Formula; Symmetry; System; Theory; Remark; Result
Ti; #194; free-standing (0001) slab, 1.16 nm thick,, 5 atomic layers; RPBE on rescaled r²SCAN geometries; functionals differ widely on its moments; g(EF), electronic density of states per atom at the Fermi level 1.06 states/(eV atom)
β-Si₃N₄(0001) surface terminated with 6.0 F and 6.0 NH per nm²; -; ligand transfer F* + GeCl4 → Cl* + GeFCl3, which hands Cl to a top Si atom (originally bonded to 3 N and 1 F), 1.50 nm² cell; ωB97M-V//r²SCAN+rVV10; not checked against measurements; "pre-reaction adsorption energy, negative for a bound state -0.44 eV; energy change of reaction, separated reactants to products after desorption 0.70 eV; energy of reaction from the isolated reactants to the adsorbed products, without desorption 0.18 eV; ΔE_des of the gaseous product 0.52 eV"
the reaction Si2Cl6* → 2 SiCl3* on Ni/Si-terminated NiSi(111) precovered with 2.6 PF3 per nm²; -; 1.16 nm² cell; rev-vdW-DF2; "this method missed its lab check on clean surfaces' barriers; only an estimate, as no saddle converged; the clean surface's value is doubtful; further bonds break past the saddle; it binds differently on the clean surface"; difference in gas-referenced transition-state energy between the covered and clean surfaces (covered − clean) 0.67 eV
amorphous indium zinc oxide with an atomic In:Zn ratio of 1:1; -; "O atom (bonded to 4 Zn; 3.04 Å from the defect) at an O vacancy holding one H (charge -1; as H on metal; the missing O was bonded to 1 In and 2 Zn; nearest metals Zn at 1.7 Å, Zn at 1.9 Å, In at 2.1 Å, Zn at 3.3 Å and Zn at 3.5 Å)"; LAK on r²SCAN geometries; "such values missed their lab check; a learned potential made the glass; it may ionize in a larger cell; metals trap two of the electrons, and in HSE06 such forms are almost never as stable as charge +1; the sign means little, as η is near 1"; ¹⁷O QCC (C_Q) 1.90 MHz
near-interfacial N_i defect in a SiO₂/Si₃N₄ stack; -; 1.7 Å into the amorphous SiO2 from interface 1, bonded to 3 Si at charge +1, bonded to 2 Si at charge -3; HISS; "one site in one model; shallow levels aren't counted; includes a wider rearrangement of the stack; the defect moves or rebonds away from this site; its depth differs with its charge"; "energetically favored charge state with the Fermi level at the top of the valence band of amorphous Si₃N₄ 1 e; equilibrium charge state at EF = EC in a-Si₃N₄ -3 e"
W₂C; #162; point defect Clᵢ, under 1 bar of Cl2, if no compound forms; r²SCAN+rVV10 on rescaled r²SCAN geometries; not checked against measurements; "base-10 logarithm of the solid solubility of chlorine at 100 °C in atoms per matrix atom -74.7; base-10 logarithm of the solid solubility of chlorine at 400 °C in atoms per matrix atom -43.9; base-10 logarithm of the solid solubility of chlorine at 800 °C in atoms per matrix atom -29.5"
anatase TiO2; I41/amd; F on O's site next to N on O's site, charge +1, spin 1/2, about Cs symmetry, nucleus: O with 3 Ti at 1.91 to 2.00 Å, 2.79 Å from the atom with the most spin, mean of 2 alike; r²SCAN on HSE06 geometries; this charge is never the stable one; "¹⁷O quadrupole coupling constant -0.74 MHz; ∫(ρ↑ − ρ↓) dV over the atom's Voronoi cell 0.035 electrons"
amorphous In-Ga-Zn oxide (In:Ga:Zn = 2:3:1); -; "In atom (bonded to 6 O; 3.94 Å from the defect) at an O vacancy (charge +2; the missing O was bonded to 2 In, 1 Ga and 1 Zn; nearest metals In at 2.3 Å, In at 2.6 Å, Zn at 2.7 Å, Ga at 2.7 Å and In at 3.4 Å)"; r²SCAN; "such values missed their lab check, which had only other elements; a learned potential made the glass"; "QCC C_Q for In-115 261 MHz; quadrupolar asymmetry parameter ηQ 0.49"
Al₂SbAs; #115; point defect F_Sb, an ordered alloy, with the pure elements as reservoirs; rev-vdW-DF2 with HSE06 band edges; not checked against measurements; "midgap formation energy -2.97 eV; stable charge state q at midgap EF 0.00 e"
initially bare diamond(100), with symmetric dimers (2×1), after adsorbing 7.9 HF per nm²; -; removal of one surface atom as CF(g), 1.01 nm² cell; HSE06//r²SCAN+rVV10; "not checked against measurements; an upper bound; r2SCAN+rVV10's magnetism here may be an artefact"; lowest removal energy found among the sites, with any ligands supplied by the surface 9.42 eV
amorphous gallium zinc oxide with an atomic Ga:Zn ratio of 2:1; -; "Zn atom (neighbours O at 1.95, 1.99 and 2.01 Å; H at 1.76 Å; nearest metal Ga at 3.00 Å; 1.76 Å from the defect) at an O vacancy holding one H (charge 0; as H on metal; the missing O was bonded to 2 Ga and 1 Zn; nearest metals Ga at 1.8 Å, Zn at 2.0 Å, Ga at 2.4 Å, Ga at 2.6 Å and Zn at 3.2 Å)"; r²SCAN; "not checked against measurements; a learned potential made the glass; it may ionize in a larger cell; the isotropic part lacks core polarization; this form is never the stable one in HSE06"; "contact hyperfine coupling to the Zn-67 nucleus 66.2 MHz; smallest-magnitude ⁶⁷Zn A-tensor principal component 61.7 MHz; ⁶⁷Zn hyperfine tensor eigenvalue of second-largest magnitude 63.0 MHz; zinc-67 principal hyperfine parameter A of largest magnitude 73.8 MHz"
Fe 5-mer on monolayer hexagonal BN; -; unreacted with the surface; rev-vdW-DF2; the same calculation in r2SCAN+rVV10 missed its lab check; heaped or upright minus flat-lying energy difference -1.20 eV
amorphous InGaZnO_x (In/Ga/Zn molar ratio 1/3/2); -; "O atom (bonded to 1 In and 2 Ga; 2.54 Å from the defect) at an O vacancy (charge +2; the missing O was bonded to 1 In, 2 Ga and 1 Zn; nearest metals In at 2.1 Å, Zn at 2.3 Å, Ga at 2.4 Å, Ga at 2.4 Å and In at 2.8 Å)"; HSE06 on r²SCAN geometries; "such values missed their lab check; a learned potential made the glass"; ¹⁷O QCC (C_Q) 4.31 MHz
RhAl; Pm-3m; Al migration by the vacancy mechanism, self-diffusion; RPBE on r²SCAN geometries; "not checked against measurements; activation energies built on it missed their lab check"; barrier to long-range 3D migration 1.92 eV
a-SiO₂/a-InGaZnO₄ stack; -; "In atom (bonded to 5 O at 2.04 to 2.35 Å; 2.5 Å from the defect's centre; 4.5 Å into the amorphous InGaZnO4 from the interface) at C on O's site with added H (charge +5; 5.2 Å into the amorphous InGaZnO4 from the interface) in a stack"; r²SCAN ΔSCF on HSE06 geometries; "atoms' shifts narrowly missed their lab check; one small model of the interface; includes a wider rearrangement of the stack; an unsure alignment; atoms move off their sites"; In 3d core-level shift (CLS) referenced to the same atom in the defect-free cell 0.80 eV
the aqueous equilibrium [Au(C5H7O2)(H2O)3]²⁺ ⇌ [Au(C5H7O2)(OH)(H2O)2]⁺ + H⁺; -; ligand, in any protonation state: acetylacetonate; ωB97M-V/SMD//B3LYP-D4 with no outer waters and a literature proton hydration energy; "this method missed its lab check; the method's mean absolute error on like measurements is 4.1 log units; a structure keeps a stray imaginary mode"; "pKa value at 25 °C -10.3; standard reaction Gibbs energy at 25 °C -58.8 kJ/mol"
H adsorbed at the Si termination of PtSi(011) (b < a < c axis convention) in the presence of 2.5 pre-adsorbed H per nm²; -; 1.58 nm² cell; rev-vdW-DF2; this method missed its lab check on clean surfaces; "formation energy relative to H₂(g) -0.64 eV; adsorption energy penalty vs. the clean surface (positive = weaker binding) 0.01 eV"
4H-SiC; #186; point defect Re_Si, 4H polytype, charge +2, spin 1/2, on the quasi-cubic site of Si, about C1 symmetry, nucleus: Si with 4 C at 1.87 to 1.92 Å, 3.17 Å from the atom with the most spin; HSE; -; "∫(ρ↑ − ρ↓) dV over the atom's Voronoi cell 0.025 electrons; PAW-sphere s spin population of the atom 0.005 electrons; atomic p spin population ρp (PAW sphere) 0.014 electrons; d-projected spin magnetization within the atom's PAW sphere 0.001 electrons"
Mn4 cluster on Ta(110); -; lowest flat-lying form; r²SCAN+rVV10; -; "minimum Mn-Mn interatomic distance in the cluster 2.93 Å; distance to the nearest surface Ta atom 2.64 Å; Σq_Bader over the cluster atoms -0.23 e; net spin magnetization of the cluster by Hirshfeld partitioning 16.4 μB; cluster/support interaction energy with the isolated cluster kept at its adsorbed geometry (positive for attraction) 11.28 eV"
bare CoSi2(111), ending in a Si-Co-Si trilayer; -; "surface Si atom (bonded to 3 Co and 3 Si, and to Cl and Mo of the adsorbate; 0.2 Å below the adsorbate-free surface's top heavy atom) beside intact adsorbed MoCl5, coverage 0.91 per nm²"; PBEsol ΔSCF on r²SCAN+rVV10 geometries; "its lab check passed, but had no case like this; at best metastable, as a reacted form is lower"; "Si 2p3/2 core-level binding energy relative to EF (calibrated against one experimental peak) 99.49 eV; EB(Si 2p3/2) − EB(substrate Si 2p3/2) -0.09 eV"
amorphous InGaZnO_x (In/Ga/Zn molar ratio 1/1/2); -; "O atom (neighbours Ga at 1.91 Å (which has 4 O), Zn at 1.94 Å (4 O), Zn at 1.99 Å (3 O), Zn at 2.13 Å (4 O); 2.28 Å from the defect) at an O vacancy (charge +2; the missing O was bonded to 1 Ga and 3 Zn; nearest metals Zn at 2.2 Å, Zn at 2.3 Å, Zn at 2.3 Å, Ga at 2.7 Å and Zn at 3.2 Å), 1 eV broadening, energy scale calibrated to ZnO's measured peak"; r²SCAN with a full core hole; "such values missed their lab check; a learned potential made the glass"; "O K-edge absorption onset at a cross section of 0.25 Mb 532.22 eV; centre of gravity of the oxygen K-edge X-ray absorption spectrum over 528–548 eV 538.59 eV; X-ray absorption peak energy Ep (O K edge, 1st of 2 peaks) 535.5 eV; hν at the 2nd of 2 O K-edge absorption maxima 542.3 eV"
amorphous InGaZnO_x (In/Ga/Zn molar ratio 1/4/1); -; O atom (neighbours Ga at 1.80 Å (which has 4 O), Zn at 1.94 Å (4 O), In at 2.09 Å (5 O)), defect-free, quenched sample 5, 1 eV broadening, energy scale calibrated to ZnO's measured peak; r²SCAN with half a core hole; "such values missed their lab check; a learned potential made the glass"; "O K-edge absorption onset at a cross section of 0.25 Mb 532.09 eV; centre of gravity of the oxygen K-edge X-ray absorption spectrum over 528–548 eV 538.91 eV; X-ray absorption peak energy Ep (O K edge, 1st of 2 peaks) 535.4 eV; hν at the 2nd of 2 O K-edge absorption maxima 537.9 eV"
Ni₂Al₃; #164; point defect Brᵢ, another low site, Br next to 6 Al and 1 Ni, host Ni displaced off the lattice sites, 0.78 Å from the nearest ideal Ni site; RPBE on rescaled r²SCAN geometries; "not checked against measurements; the lowest interstitial has a host atom off its site, which may take a high barrier to reach"; site energy relative to the r2SCAN minimum, Br surrounded by 7 Al with displaced host Ni, ZPE-uncorrected 0.03 eV
Sc₂O₃ (amorphous); -; one N2 molecule, at one cell's lowest site, centred 2.19 Å from the nearest atom of the undisturbed glass, closest contact N to O 2.36 Å; rev-vdW-DF2 on r²SCAN+rVV10 geometries; "not checked against measurements; a learned potential made the glass; bonds of the glass change; for the intact gas, which may also react with the glass"; incorporation energy relative to the isolated gas species (negative if bound) 1.09 eV